First-principles data

## wurtzite AlN (P63mc), P on N's site, charge +3, spin 1/2, about C1 symmetry, nucleus: Al with 4 N at 1.87 to 2.01 Å, 3.06 Å from the atom with the most spin
HSE results
remark: a lower, rearranged state exists; the isotropic part lacks core polarization
principal ²⁷Al hyperfine coupling of smallest magnitude: 10.3 MHz
principal ²⁷Al hyperfine coupling of second-largest magnitude: 10.9 MHz
largest-magnitude principal value of the ²⁷Al hyperfine tensor: 15.8 MHz